Simulation summary

MACE-MPA-0 (machine-learned potential) predicts that LiFe6Ge3Si [R3m] (-2.4% strain applied along the [0001] axis) has a ΔE vs. the undeformed cell of 4.412 meV atom⁻¹ and a σ (uniaxial, tension positive) of -4.820 GPa.
DFT (PBEsol) predicts that Ga3AlP4 [R3m] (+2.25% [1-100]/[11-20] shear strain) has a ΔE vs. the undeformed cell of 1.780 meV atom⁻¹ and a shear stress σ_s of 1.254 GPa.